[r2SCAN+rVV10] C2H3AgN6O2 (P2_1/c): bulk/shear modulus ratio = 2.35, v_l = 3.94 km s⁻¹, transverse wave speed c_T = 2.05 km s⁻¹, mean acoustic wave velocity = 2.30 km s⁻¹, θ_D = 321 K, minimum lattice thermal conductivity = 0.99 W/m-K
[DFT (r2SCAN)] ScZrP2 (R-3m): shear modulus G = 77.8 GPa, Young's modulus E = 192 GPa, Poisson coefficient = 0.24, ρ_calc = 4.43 g cm⁻³, bulk modulus = 121 GPa, universal elastic anisotropy (A_U) = 0.68
[r2SCAN+rVV10] anhydrous guanine (C5H5N5O): energy above the convex hull = 75 meV/atom, cohesive energy E_c = 5.07 eV/atom, ρ_calc = 1.85 g cm⁻³
[DFT (r2SCAN)] La3Cu2Si4 (C2/m): reflectivity for light of wavelength 450 nm = 48 %, reflectivity for light of wavelength 550 nm = 50 %, reflectivity for light of wavelength 633 nm = 51 %, reflectivity for light of wavelength 650 nm = 51 %